Simulation summary

GeSSe (P3m1, No. 156), constrained to the SnSSe lattice by PBE+D3(BJ) => mean distance to the nearest neighbour 2.567 Å, mean distance from the Ge site to its 6 nearest neighbours 2.578 Å
In₂GaNAs₂ (P3m1, No. 156) by DFT (LDA) => density of states within about 0.2 eV of the Fermi level 0.117 states/eV per atom